Computed values

The S_N defect (site 3 of 6) in triclinic In7N6As (space group P1) (1 in 12) was studied in MACE-MPA-0 (machine-learned potential), where its substitution energy equals -0.6 eV.
Within HSE06+D3(BJ), monoclinic Al5GaSe6 (space group Cm) is found to have a bulk modulus of 36 GPa.